Calculated properties

compound & symmetry & system & method & remark & result \\
\hline
hydroxylated wurtzite ZnO(0001) surface at a bridging OH coverage of 5.6 nm⁻² & - & band of the bend of OH bonded to Mo and Zn (the higher in wavenumber of 2 such; one mode per cell) at the reacting site after the step O-H* + MoO2Cl2 → O-MoO2Cl* + HCl, 1.1 nm² cell & rev-vdW-DF2 & such values missed their lab check in r2SCAN+rVV10; the slab has an unscreened polarization field; the product may have lower forms & harmonic wavenumber 879 cm-1 \\
the reaction cyclo[C(CC)CHCH(O)CHCHCH]* → cyclo[C(CC)CCH(O)CHCHCH]* + H* on Mo(111) & - & - & harmonic transition-state theory on optB88-vdW//rev-vdW-DF2 & the same calculation in rev-vdW-DF2 missed its lab check on barriers & log10 of the forward rate constant in s⁻¹ (200 °C) 6.5; log10 of the forward rate constant in s⁻¹ (300 °C) 7.6; log10 of the forward rate constant in s⁻¹ (400 °C) 8.4; log10 of the backward rate constant in s⁻¹ (300 °C, per site at unit coverages) 3.9 \\
4H-SiC & P6$_3$mc, no. 186 & silicon–carbon divacancy, 4H polytype, charge +1, spin 3/2, on the hexagonal site of C and the hexagonal site of Si, about C3v symmetry, nucleus: C with 4 Si at 1.88 to 1.89 Å, 2.91 Å from the atom with the most spin, mean of 3 alike & HSE & a state with opposed spins is lower; not HSE06's ground state & principal ¹³C hyperfine value (smallest in size) 3.87 MHz; principal ¹³C hyperfine value (middle in size) 3.96 MHz; principal ¹³C hyperfine value (largest in size) 8.65 MHz; core-polarization part of the isotropic ¹³C hyperfine coupling -1.51 MHz \\
splitting of surface-bound MoO$_2$Cl into surface-bound MoOCl and one oxygen adatom on the (001) face of beta-Mo$_2$N terminated by molybdenum and nitrogen & - & - & rev-vdW-DF2 & - & Mo-O distance in the transition state (breaking bond) 3.24 Å; magnitude of the transition state's imaginary frequency (rigid slab) 36 cm-1; net Bader charge on the adsorbate in the transition state -1.55 e; zero-point correction to the forward barrier -0.03 eV \\
Si(100)-(2×1), with one Cl on each dimer atom & - & GeH4 adsorbed, 1.18 nm² cell & r²SCAN+rVV10 & - & shortest distance from the molecule's Ge to the surface's Cl 3.71 Å \\
InGaZnO$_4$ & P2/m, no. 10 & Ga vacancy defect adjacent to a substitutional Hf impurity at the In site, Ga and Zn ordered in rows, charge -1, spin 1/2, on the In site with 6 O at a mean 2.19 Å, about C1 symmetry, nucleus: Zn with 4 O at 1.95 to 2.00 Å, 1.96 Å from the atom with the most spin, the lower in isotropic coupling's size of 2 such & PBEsol on HSE06 geometries & the isotropic part lacks core polarization & isotropic ⁶⁷Zn hyperfine coupling a -15.3 MHz; axial ⁶⁷Zn hyperfine coupling b (A∥ = a + 2b) -2.42 MHz \\
gas-phase reaction SiH3(NHtBu) → SiH2 + tBuNH2 & - & - & transition-state theory on CCSD(T)//PBE0-D3(BJ) & not checked against measurements & log10 of the high-pressure rate constant in s⁻¹ (200 °C) -18.7; log10 of the high-pressure rate constant in s⁻¹ (300 °C) -13.1; log10 of the high-pressure rate constant in s⁻¹ (400 °C) -9.2 \\
CHCHCHC* → CHCHC* + CH* on Rh(111) & - & - & harmonic transition-state theory on rev-vdW-DF2 & this method missed its lab check on barriers & log10 of the forward rate constant in s⁻¹ (200 °C) 3.6; log10 of the forward rate constant in s⁻¹ (300 °C) 5.3; log10 of the forward rate constant in s⁻¹ (400 °C) 6.5; log10 of the backward rate constant in s⁻¹ (300 °C, per site at unit coverages) 4.7 \\
MgO & Fm-3m & C on O's site, charge +1, spin 3/2, about Oh symmetry, nucleus: Mg with 5 O at 1.98 to 2.10 Å and 1 C at 2.25 Å, 2.25 Å from the atom with the most spin, mean of 6 alike & DD-PBE0 on HSE06 geometries & - & quadrupole coupling eQVzz/h of ²⁵Mg 0.95 MHz; net spin on the atom (in its Voronoi cell) 0.045 electrons \\
(2×2)-O/Ru(0001) (0.25 ML, hcp hollow) & - & C atom (bonded to 2 H, N and C; C-N 1.41 Å, C-C 1.51 Å) of intact adsorbed NEt3, coverage 0.99 per nm² & r²SCAN ΔSCF on r²SCAN+rVV10 geometries & not checked against measurements & core-level C 1s binding-energy shift (relative to C bonded to 2 H, N and C in gaseous NEt3, after adding the adsorbate-free surface's work function) -0.67 eV; initial-state part of the C 1s shift (relative to C bonded to 2 H, N and C in gaseous NEt3, after adding the adsorbate-free surface's work function) 1.93 eV; final-state (screening) part of the C 1s shift (relative to C bonded to 2 H, N and C in gaseous NEt3, after adding the adsorbate-free surface's work function) -2.60 eV \\
amorphous HfO$_2$ surface with an OH density of 6.7 nm⁻² & - & reaction [C11H19O2]* + HfCp(NMe2)3 → NMe2* + [C11H19O2]Hf(C5H5)(NMe2)2* (HfCp(NMe2)3 = (cyclopentadienyl)tris(dimethylamido)hafnium) at a full inhibitor layer of 2,2,6,6-tetramethyl-3,5-heptanedione (enol) (bound by Hthd + OH* → C11H19O2* + H2O; 1.7 per nm²), 1.19 nm² cell, gas at 10 Pa & transition-state theory on ωB97M-V//r²SCAN+rVV10 & not checked against measurements; from a constrained structure, not a true saddle; one patch of a glass that a learned potential made; the final products' energy is unknown; with estimated vibrations & log10 of the net rate per site in s⁻¹, ignoring competing reactions (150 °C) -48.0; log10 of the net rate per site in s⁻¹, ignoring competing reactions (250 °C) -40.2; log10 of the net rate per site in s⁻¹, ignoring competing reactions (350 °C) -34.9 \\
monoclinic β-Ga$_2$O$_3$ (C2/m) with 8.33% of the Ga atoms replaced by Sn (3.2×10²¹ cm⁻³) & - & periodic array of neutral dopants, site beside 6 O, at the undoped r2SCAN lattice, site symmetry m, no spin-orbit coupling & LAK on r²SCAN geometries & the same calculation in HSE06 missed its lab check; the Fermi level is uncertain & Fermi level above the valence band edge 4.957 eV; rise of the absorption edge 1.724 eV \\